DFT results

At the r2SCAN+rVV10 level, a surface Ni atom (bonded to 4 Si, and to 2 C of the adsorbate; 0.2 Å above the adsorbate-free surface's top heavy atom) beside reacted Pt(MeCp)Me3 (split into C2H6Pt (on Ni and Si), C6H7 (on Ni and Si) and CH3 (on Si)) on clean (010) face of orthorhombic NiSi (Pnma, shortest axis b) (surface coverage 0.89 nm⁻²) (remark: the thin slab distorts; the surface is metastable, as it has a lower form; other products may be lower) shows a smallest bond length d(Ni–Si) of 2.22 Å, a longest Ni-Si bond distance of 2.35 Å, a minimum substrate–adsorbate bond length d(Ni–C) of 2.22 Å and a longest Ni–C(ads) bond length of 2.33 Å.